Simulation summary

Formula; Space group; Case; Method; Remark; a_iso(³⁵Cl) [MHz]; Anisotropic HFCC b for ³⁵Cl (A∥ = a_iso + 2b) [MHz]
Si-I; -; chlorine on a lattice site, charge 0, spin 1/2, about C1 symmetry, nucleus: Cl with 1 Si at 2.15 Å, part of the defect, 3.02 Å from the atom with the most spin; PBEsol on HSE06 geometries; "may be spin-contaminated; the isotropic part lacks core polarization; in a test radical the isotropic part was over 25% off the all-electron value"; 7.39; 3.02
4H-SiC; P6_3mc, No. 186; chlorine-on-carbon substitution adjacent to a scandium-on-silicon substitution, 4H polytype, charge -1, spin 1/2, on the hexagonal site of C and the quasi-cubic site of Si, about C1 symmetry, nucleus: Cl with 2 Si at 2.14 to 2.38 Å and 1 Sc at 2.33 Å, part of the defect, 2.38 Å from the atom with the most spin; r²SCAN on HSE06 geometries; "the isotropic part lacks core polarization; in a test radical the isotropic part was over 25% off the all-electron value"; 43.0; 2.43